Computed values

At the r2SCAN level, LaNiBN (P4/nmm) shows a Drude plasma frequency calculated with r2SCAN of 4.63 eV, a ρ(300 K) for 8 nm × 8 nm wire from r2SCAN of 41.3 μΩ-cm, a phonon-limited resistivity at 77 K from the Ziman formula (r2SCAN) of 6.59 μΩ-cm, a temperature coefficient of the phonon-limited resistivity at room temperature in r2SCAN of 0.38 % per K, a Drude relaxation time at room temperature of 6.0 fs and a resistivity ratio of the least conductive to the most conductive direction at the r2SCAN level of 2.99.
At the PBEsol with the coupling to phonons level, CaBeGe (P-6m2) shows an electronic specific heat coefficient γ of 3.82 mJ/(mol K²).